{"compound": "RuRhAlSi", "space_group": "F-43m", "method": "r²SCAN", "electron occupation of the 4d subshell per ruthenium atom": 7.7, "mean energy of the filled ruthenium 4d states measured from the Fermi level [eV]": -3.54, "electron occupation of the 4d subshell per rhodium atom": 8.4, "mean energy of the filled rhodium 4d states measured from the Fermi level [eV]": -4.26, "electron occupation of the 3p subshell per aluminum atom": 2.0, "mean energy of the filled aluminum 3p states measured from the Fermi level [eV]": -5.58}
{"compound": "rhombohedral K3Ce3HfSe8", "space_group": "R-3m", "method": "r²SCAN+rVV10", "electron occupation of the 4p subshell per selenium atom": 4.8, "occupied Se 4p band center relative to the valence band maximum [eV]": -2.81}
{"compound": "monoclinic TmMo2O7F", "space_group": "P2/c", "method": "r²SCAN", "electron occupation of the 2p subshell per fluorine atom": 5.5, "occupied F 2p band center relative to the valence band maximum [eV]": -3.05}
{"compound": "monoclinic Ta3Nb2V", "space_group": "C2/m", "method": "r²SCAN", "electron occupation of the 5d subshell per tantalum atom": 4.0, "mean energy of the filled tantalum 5d states measured from the Fermi level [eV]": -1.81, "electron occupation of the 4d subshell per niobium atom": 4.3, "mean energy of the filled niobium 4d states measured from the Fermi level [eV]": -1.76, "electron occupation of the 3d subshell per vanadium atom": 3.8, "mean energy of the filled vanadium 3d states measured from the Fermi level [eV]": -1.53}
{"compound": "ScZrGa", "space_group": "P63/mmc", "method": "r²SCAN", "electron occupation of the 4p subshell per gallium atom": 2.7, "mean energy of the filled gallium 4p states measured from the Fermi level [eV]": -1.90}
{"compound": "monoclinic Tl2PdF8", "space_group": "C2/m", "method": "r²SCAN", "electron occupation of the 2p subshell per fluorine atom": 5.6, "occupied F 2p band center relative to the valence band maximum [eV]": -3.72}
{"compound": "tetragonal LaCuSiN", "space_group": "P4/nmm", "method": "r²SCAN", "electron occupation of the 5d subshell per lanthanum atom": 1.7, "mean energy of the filled lanthanum 5d states measured from the Fermi level [eV]": -3.20, "electron occupation of the 4f subshell per lanthanum atom": 0.2, "mean energy of the filled lanthanum 4f states measured from the Fermi level [eV]": -2.31, "electron occupation of the 3d subshell per copper atom": 9.7, "mean energy of the filled copper 3d states measured from the Fermi level [eV]": -3.84}
{"compound": "orthorhombic CePtAl", "space_group": "Pnma", "method": "r²SCAN", "electron occupation of the 3p subshell per aluminum atom": 2.0, "mean energy of the filled aluminum 3p states measured from the Fermi level [eV]": -2.84}
{"compound": "tetragonal CaAu4Al3", "space_group": "P4/mmm", "method": "r²SCAN", "electron occupation of the 5d subshell per gold atom": 9.6, "mean energy of the filled gold 5d states measured from the Fermi level [eV]": -5.23, "electron occupation of the 3p subshell per aluminum atom": 2.5, "mean energy of the filled aluminum 3p states measured from the Fermi level [eV]": -3.45}
{"compound": "KZnSbTe3", "space_group": "P21/m", "method": "r²SCAN+rVV10", "electron occupation of the 5p subshell per antimony atom": 2.7, "electron occupation of the 5s subshell per tellurium atom": 1.9, "occupied Te 5s band center relative to the valence band maximum [eV]": -10.73, "electron occupation of the 5p subshell per tellurium atom": 4.7, "occupied Te 5p band center relative to the valence band maximum [eV]": -2.10}
{"compound": "orthorhombic Sc6RuGa5", "space_group": "Cmmm", "method": "r²SCAN", "electron occupation of the 4p subshell per gallium atom": 2.4, "mean energy of the filled gallium 4p states measured from the Fermi level [eV]": -2.68}
{"compound": "La3Ir2Ge3", "space_group": "Cmcm", "method": "r²SCAN", "electron occupation of the 5d subshell per lanthanum atom": 2.1, "mean energy of the filled lanthanum 5d states measured from the Fermi level [eV]": -2.38, "electron occupation of the 4f subshell per lanthanum atom": 0.2, "mean energy of the filled lanthanum 4f states measured from the Fermi level [eV]": -1.71, "electron occupation of the 5d subshell per iridium atom": 8.0, "mean energy of the filled iridium 5d states measured from the Fermi level [eV]": -2.71}
{"compound": "orthorhombic Au3In2Ge", "space_group": "Cmc21", "method": "r²SCAN", "electron occupation of the 4s subshell per germanium atom": 1.7, "mean energy of the filled germanium 4s states measured from the Fermi level [eV]": -8.25, "electron occupation of the 4p subshell per germanium atom": 2.7, "mean energy of the filled germanium 4p states measured from the Fermi level [eV]": -3.83}
{"compound": "monoclinic ZnVO3F", "space_group": "P21/m", "method": "r²SCAN", "electron occupation of the 2p subshell per fluorine atom": 5.7, "occupied F 2p band center relative to the valence band maximum [eV]": -3.13}
{"compound": "Hf2AlN MAX phase", "method": "r²SCAN", "electron occupation of the 5d subshell per hafnium atom": 2.8, "mean energy of the filled hafnium 5d states measured from the Fermi level [eV]": -2.97, "electron occupation of the 3p subshell per aluminum atom": 2.2, "mean energy of the filled aluminum 3p states measured from the Fermi level [eV]": -2.80, "electron occupation of the 2p subshell per nitrogen atom": 4.0, "mean energy of the filled nitrogen 2p states measured from the Fermi level [eV]": -5.77}
{"compound": "Sc6GaTe5", "space_group": "C2/m", "method": "r²SCAN+rVV10", "electron occupation of the 3d subshell per scandium atom": 1.9, "mean energy of the filled scandium 3d states measured from the Fermi level [eV]": -2.63, "electron occupation of the 4s subshell per gallium atom": 1.3, "mean energy of the filled gallium 4s states measured from the Fermi level [eV]": -6.60, "electron occupation of the 4p subshell per gallium atom": 2.8, "mean energy of the filled gallium 4p states measured from the Fermi level [eV]": -1.78}
{"compound": "NbNiAuZn", "space_group": "P4mm", "method": "r²SCAN", "electron occupation of the 3d subshell per zinc atom": 10, "mean energy of the filled zinc 3d states measured from the Fermi level [eV]": -7.66}
{"compound": "orthorhombic Ba2GaZrSe5", "space_group": "Cmc21", "method": "r²SCAN+rVV10", "electron occupation of the 4p subshell per selenium atom": 4.9, "mean energy of the filled selenium 4p states measured from the Fermi level [eV]": -3.84}
{"compound": "rhombohedral Ca2Pd3Sn2", "space_group": "R3m", "method": "r²SCAN", "electron occupation of the 4d subshell per palladium atom": 9.5, "mean energy of the filled palladium 4d states measured from the Fermi level [eV]": -3.05, "electron occupation of the 5s subshell per tin atom": 1.6, "mean energy of the filled tin 5s states measured from the Fermi level [eV]": -7.41, "electron occupation of the 5p subshell per tin atom": 3.2, "mean energy of the filled tin 5p states measured from the Fermi level [eV]": -2.49}
{"compound": "orthorhombic Cu3SeS2", "space_group": "Cmcm", "method": "r²SCAN", "electron occupation of the 3d subshell per copper atom": 9.7, "mean energy of the filled copper 3d states measured from the Fermi level [eV]": -2.29, "electron occupation of the 4p subshell per selenium atom": 4.9, "mean energy of the filled selenium 4p states measured from the Fermi level [eV]": -3.88, "electron occupation of the 3p subshell per sulfur atom": 4.5, "mean energy of the filled sulfur 3p states measured from the Fermi level [eV]": -4.52}
{"compound": "monoclinic BiMoO4F", "space_group": "P21/c", "method": "r²SCAN", "electron occupation of the 2p subshell per oxygen atom": 4.8, "occupied O 2p band center relative to the valence band maximum [eV]": -2.44, "electron occupation of the 2p subshell per fluorine atom": 5.6, "occupied F 2p band center relative to the valence band maximum [eV]": -2.91}
{"compound": "monoclinic RbB3N2H12", "space_group": "P21/c", "method": "r²SCAN", "electron occupation of the 4p subshell per rubidium atom": 6.0, "occupied Rb 4p band center relative to the valence band maximum [eV]": -8.40, "electron occupation of the 2p subshell per boron atom": 2.3, "occupied B 2p band center relative to the valence band maximum [eV]": -1.25, "electron occupation of the 2p subshell per nitrogen atom": 4.1, "occupied N 2p band center relative to the valence band maximum [eV]": -4.91}
{"compound": "triclinic C17H8F3N5", "space_group": "P-1", "method": "r²SCAN+rVV10", "electron occupation of the 2p subshell per carbon atom": 2.6, "occupied C 2p band center relative to the valence band maximum [eV]": -5.54, "electron occupation of the 1s subshell per hydrogen atom": 0.7, "occupied H 1s band center relative to the valence band maximum [eV]": -6.21, "electron occupation of the 2p subshell per nitrogen atom": 3.2, "occupied N 2p band center relative to the valence band maximum [eV]": -4.32}
{"compound": "Fe2Se3S", "space_group": "Pm", "method": "r²SCAN", "electron occupation of the 3d subshell per iron atom": 6.9, "occupied Fe 3d band center relative to the valence band maximum [eV]": -1.45, "electron occupation of the 4p subshell per selenium atom": 4.2, "occupied Se 4p band center relative to the valence band maximum [eV]": -4.30, "electron occupation of the 3p subshell per sulfur atom": 4.4, "occupied S 3p band center relative to the valence band maximum [eV]": -4.44}